We ran PBEsol on a kink in a step parallel to the [1$\bar{1}$1] direction on the (110) facet of cubic tungsten (Im$\bar{3}$m, no. 229) (unreconstructed, from the vicinal (13 11 -4) surface with kinks 9.1 Å apart and terraces 9.3 Å wide, for the W atom with 13 neighbours within 3.28 Å) and found that its displacement Δz from the ideal bulk site along the outward normal of the vicinal surface is 0.08 angstrom, its average relative bond-length change Δd/d$_{bulk}$ is -0.4 % and its ε$_d$ − E$_F$ (occupied states only) is -2.79 eV. When the B step (close-packed, with a triangular microfacet) on the Ti-ended (111) surface of TiN (Fm-3m) (unreconstructed, one layer high, from the vicinal (553) surface with terraces 11.2 Å wide, second lowest-energy edge termination in PBEsol at midway chemical potentials, whose least coordinated atom is Ti with 2 neighbours, with 0.33 fewer N atoms per period than the crystal and its terraces would have, for the Ti atom with 4 neighbours within 2.53 Å) is calculated with PBEsol, the displacement Δz from the ideal bulk site along the outward normal of the vicinal surface is -0.15 angstrom, the average relative bond-length change Δd/d$_{bulk}$ is -2.2 % and the ε$_d$ − E$_F$ (occupied states only) is -2.88 eV.